Calculated properties

crystal	space group	theory	remark	result
Ni3 Pt1 W1	Cm	PBEsol	-	bulk modulus B<sub>0</sub> 275 GPa
In3TeS2	C2/m	rVV10	-	bulk modulus B<sub>0</sub> 26 GPa
Cu3 Pd1 Pt2	P4/mmm	MACE-MPA-0 (machine-learned potential)	without LO-TO splitting	highest Γ-point phonon frequency 207 cm⁻¹
La2 N2 Ni1	I4/mmm	HSE06	-	bulk modulus B<sub>0</sub> 116 GPa